hafnium oxide (space group Pca2₁, no. 29), W substitutional on Hf (WHf), charge 0, spin 1, about C1 symmetry, nucleus: W with 7 O at 2.04 to 2.25 Å, part of the defect and with the most spin
functional: HSE06
remark: transition-metal guests' couplings missed their lab check; the electron may be partly the host's own; the orbital term is left out, and may be large; the isotropic part lacks core polarization; in a test radical the isotropic part was over 25% off the all-electron value
axial hyperfine parameter b for ¹⁸³W (with A∥ = a + 2b): 9.01 MHz

CH₂CH₂I adsorbed on CH₂CHCH₂-precovered Rh(111) with 3.0 CH₂CHCH₂ per nm², simulation cell of 1.01 nm² in the surface plane
functional: rev-vdW-DF2
remark: the layer rearranges into a higher form than its reference, and a lower one may exist; an adsorbed state may be short-lived
nearest-neighbour C_ads–Rh_surf distance: 2.13 Å
nearest-neighbour I_ads–Rh_surf distance: 2.65 Å
d_max(C-H) within the adsorbate: 1.11 Å
d(C–C) in the adsorbate: 1.47 Å
carbon–iodine bond length in the adsorbate: 2.34 Å